[r2SCAN meta-GGA] ScPtCuZn (F-43m): calculated bandgap = 0.00 eV
[HSE06 hybrid DFT] rhombohedral NpRb2I6 (R-3, #148): calculated bandgap = 2.22 eV
[r2SCAN meta-GGA] orthorhombic Ir6CoCr5 (Immm, #71), 193Ir Mössbauer resonance: mean isomer shift δ with respect to metallic iridium = 1.08 mm/s
[r2SCAN meta-GGA] tetragonal CuRh4Ti3 (P4/mmm, #123): mean net atomic charge of Ti from Bader analysis = 1.51 e, mean net atomic charge of Rh from Bader analysis = -1.13 e, mean net atomic charge of Cu from Bader analysis = 0.00 e
[r2SCAN meta-GGA] tetragonal ZnNi3Ca2P4 (P-4m2, #115): volume-specific absorption cross-section σ_abs/V of a small sphere in H₂O (400–700 nm) = 19 μm²/μm³, volume-specific absorption cross-section σ_abs/V of a small sphere in H₂O (700–1350 nm) = 9.4 μm²/μm³
[r2SCAN meta-GGA] LiSr2AtO6 (C2/m): main component V_zz of the EFG tensor at Li = 0.02 ×10²¹ V/m², electric field gradient asymmetry η at the lithium nucleus = 0.59, magnitude of e²qQ/h at the Li site = 0.019 MHz, highest ν_NQR(Li) = 0.010 MHz, main component V_zz of the EFG tensor at Sr = -3.63 ×10²¹ V/m², electric field gradient asymmetry η at the strontium nucleus = 0.53
[r2SCAN meta-GGA] triclinic Ti2Ca5N6 (P-1, #2): effective mass of holes in a direction inclined at 12° to [1−1−1] = 2.2 m_e, hole effective mass at 20° from the a* axis = 4.4 m_e, effective mass of holes in a direction inclined at 18° to [01−1] = 8.5 m_e
[r²SCAN+rVV10] cubic AmLiCs2Br6 (Fm-3m, #225): magnitude of the Am spin magnetic moment with spin-orbit coupling = 5.63 μ_B, net spin moment with SOC = 5.84 μB per formula unit
[r2SCAN meta-GGA] tetragonal SnFe2MnN (P4/mmm, #123): Fermi-level DOS including spin-orbit effects = 0.43 per eV per atom
[r²SCAN+U] tetragonal NiMg14SrO16 (P4/mmm, #123): maximum spin moment within an atomic sphere = 1.68 μ_B
[r2SCAN meta-GGA] tetragonal GaIn3Zn4Ba2 (P-4m2, #115): dip position in the reflection spectrum = 500 nm, minimum reflectance of the dip = 52 %
[r²SCAN+U] monoclinic Co2LiO4 (C2/c, #15): fractional change in magnetic moment per fractional change in volume = 0.94, bulk modulus (K) = 162 GPa
[r2SCAN meta-GGA] Mg5Au3In (P63/mcm): volume-specific absorption cross-section σ_abs/V of a small sphere in H₂O (400–700 nm) = 12 μm²/μm³, volume-specific absorption cross-section σ_abs/V of a small sphere in H₂O (700–1350 nm) = 2.0 μm²/μm³
[r2SCAN meta-GGA] orthorhombic PdNiLa2Si4 (Amm2, #38): unscreened free-carrier plasma energy ħω_p = 4.23 eV, lowest unscreened intraband plasma energy over electric-field directions = 3.16 eV, lowest plasmon frequency = 15.17 eV, opaque-surface solar absorptance α_sol = 46 %, daylight transmittance of a 10 nm film = 30 %, width of the photon-energy range with hyperbolic dispersion = 0.00 eV
[r2SCAN meta-GGA] Cs2CaTa6Cl18 (R-3): electron DOS mass m_de = 16 m_e, effective density of states for electrons at T = 300 K = 1.7e+21 cm⁻³, energy of the next conduction band above the lowest one = 0.00 eV, hole effective mass = 8.6 m_e, effective hole mass for density of states calculations = 5.4 m_e, N_v at 300 K = 3.2e+20 cm⁻³
[r2SCAN meta-GGA] hexagonal Ti3C2P (P63/mmc, #194): volume-specific absorption cross-section σ_abs/V of a small sphere in H₂O (400–700 nm) = 13 μm²/μm³, volume-specific absorption cross-section σ_abs/V of a small sphere in H₂O (700–1350 nm) = 4.7 μm²/μm³